Q: What does ensemble Monte Carlo (on r2SCAN's valleys corrected by HSE06, with an input set by hand) give for wurtz-kesterite Ag$_{2}$ZnSiS$_{4}$ (bands: hse06, direction: fastest, kelvin: 300, field: 100, length: 50, mass: 0.25) (remark: with an input chosen by hand)?
A: The mean electron velocity over the first 50 nm of travel (E = 100 kV/cm) is 1.53 10⁷ cm/s and the electron drift mobility in the field direction from Monte Carlo simulation is 250 cm²/Vs.

Task: estimate the ensemble Monte Carlo (on r2SCAN's valleys corrected by HSE06) result for AgZn2AlS4 (I-42m).
Answer: mean electron velocity over the first 50 nm of travel (E = 100 kV/cm) 2.00 10⁷ cm/s and electron v$_{d}$ (100 kV/cm) 1.76 10⁷ cm/s

Task: estimate the ensemble Monte Carlo (on r2SCAN's valleys corrected by HSE06) result for ordered In$_{0.75}$Al$_{0.25}$P (No. 215).
Answer: mean electron velocity over the first 50 nm of travel (E = 100 kV/cm) 3.03 10⁷ cm/s and electron v$_{d}$ (100 kV/cm) 0.95 10⁷ cm/s

Task: estimate the ensemble Monte Carlo (on r2SCAN's valleys corrected by HSE06) result for wurtzite ZnSe (P63mc).
Answer: mean electron velocity over the first 50 nm of travel (E = 100 kV/cm) 3.52 10⁷ cm/s and electron v$_{d}$ (100 kV/cm) 0.86 10⁷ cm/s

Task: estimate the ensemble Monte Carlo (on r2SCAN's valleys corrected by HSE06) result for MgHgCd$_{2}$Se$_{4}$ (No. 121).
Answer: mean electron velocity over the first 50 nm of travel (E = 100 kV/cm) 3.27 10⁷ cm/s and electron v$_{d}$ (100 kV/cm) 0.88 10⁷ cm/s

Q: What does ensemble Monte Carlo (on r2SCAN's valleys corrected by HSE06) give for Cu$_{2}$MgSiSe$_{3}$S (No. 8)?
A: The mean electron velocity over the first 50 nm of travel (E = 100 kV/cm) is 2.31 10⁷ cm/s and the electron v$_{d}$ (100 kV/cm) is 0.93 10⁷ cm/s.

Q: What does ensemble Monte Carlo (on r2SCAN's valleys corrected by HSE06) give for MgZn$_{2}$S$_{3}$ (No. 36)?
A: The mean electron velocity over the first 50 nm of travel (E = 100 kV/cm) is 1.75 10⁷ cm/s and the electron v$_{d}$ (100 kV/cm) is 1.82 10⁷ cm/s.

Q: What does ensemble Monte Carlo (on r2SCAN's valleys corrected by HSE06) give for BaSrZnP2 (Cmc2_1, orthorhombic)?
A: The mean electron velocity over the first 50 nm of travel (E = 100 kV/cm) is 1.84 10⁷ cm/s and the electron v$_{d}$ (100 kV/cm) is 1.38 10⁷ cm/s.

Task: estimate the ensemble Monte Carlo (on r2SCAN's valleys corrected by HSE06) result for Cu$_{2}$MgSiSe$_{2}$S$_{2}$ (No. 5).
Answer: mean electron velocity over the first 50 nm of travel (E = 100 kV/cm) 2.08 10⁷ cm/s and electron v$_{d}$ (100 kV/cm) 1.01 10⁷ cm/s

Q: What does ensemble Monte Carlo (on r2SCAN's valleys corrected by HSE06, with an input set by hand) give for ordered Cd$_{0.25}$Zn$_{0.75}$S (No. 215) (bands: hse06, direction: fastest, kelvin: 300, field: 100, length: 50, deformation: 1.6) (remark: with an input chosen by hand)?
A: The mean electron velocity over the first 50 nm of travel (E = 100 kV/cm) is 2.11 10⁷ cm/s and the electron drift mobility in the field direction from Monte Carlo simulation is 470 cm²/Vs.

Q: What does ensemble Monte Carlo (on r2SCAN's valleys corrected by HSE06) give for ordered ZnSe$_{0.8}$S$_{0.2}$ (No. 160)?
A: The mean electron velocity over the first 50 nm of travel (E = 100 kV/cm) is 3.01 10⁷ cm/s and the electron v$_{d}$ (100 kV/cm) is 1.00 10⁷ cm/s.

Task: estimate the ensemble Monte Carlo (on r2SCAN's valleys corrected by HSE06, with an input set by hand) result for CuIn$_{5}$S$_{8}$ (No. 216) (bands: hse06, direction: fastest, kelvin: 300, field: 100, length: 50, mass: 0.19, screening: 0.084) (remark: with an input chosen by hand).
Answer: mean electron velocity over the first 50 nm of travel (E = 100 kV/cm) 1.58 10⁷ cm/s and electron drift mobility in the field direction from Monte Carlo simulation 300 cm²/Vs